Calculated properties

Calculations on tungsten thermal ALD on the W(110) surface by alternating WBr5 and CH3CH(CH3)OH pulses (doses: 10 Pa for 2 s then 100 Pa for 10 s, with 5 s purges) with a mean-field microkinetic model on RPBE//rev-vdW-DF2 (worse than guessing on published processes) (remark: this model missed its lab check; etching; that may be false, as this functional puts deposition too far uphill; etching may be this functional's error) yield a net W deposition per ALD cycle at 400 °C of -1.4 atoms/nm².